[transition-state theory with Eckart tunneling on ωB97M-V//ωB97X-D3(BJ)] gas-phase silylation Ni(EtCp)2 + SiH4 → Ni(EtCp)(SiH3) + EtCpH, EtCpH: 1-ethylcyclopentadiene (remark: not checked against measurements): decadic logarithm of the fraction of reactive collisions in the infinite-pressure limit at 100 °C = -27.3, decadic logarithm of the fraction of reactive collisions in the infinite-pressure limit at 200 °C = -22.5, decadic logarithm of the fraction of reactive collisions in the infinite-pressure limit at 300 °C = -19.3, decadic logarithm of the fraction of reactive collisions in the infinite-pressure limit at 400 °C = -17.0
[r²SCAN] 4H-SiC, C(i)-Mg(Si), 4H polytype, charge +1, Cs symmetry, atom: the defect's Mg, with 5 C and 3 Si as neighbours: ωE (stiffest axis, all other atoms clamped) = 706 cm^-1, Einstein wavenumber along the intermediate principal axis (all other atoms fixed) = 426 cm^-1, lowest principal Einstein frequency of the atom with the rest of the lattice held fixed = 288 cm^-1
[r²SCAN] In-Ga-Zn oxide (amorphous, 2:1:3 metal atomic ratio), In atom (bonded to 6 O at 2.14 to 2.25 Å), undefected host, quenched structure no. 5 (remark: such values missed their lab check, which had only other elements; a learned potential made the glass): ¹¹⁵In quadrupolar coupling constant C_Q = 114 MHz, η (EFG) = 0.79
[HISS] GaN, P(N)-Ca(Ga), N↑ − N↓ equivalent to 0 μB at q = +3 and 1 μB at q = +2, higher-lying local minimum at q = +3 (remark: it has rearranged away from the named sites; one charge is never the lowest (negative U); the same atoms are lower as another defect): ΔQ (+3/+2) = 2.15 amu^½ Å, maximum ionic displacement between the +3 and +2 charge states = 0.14 Å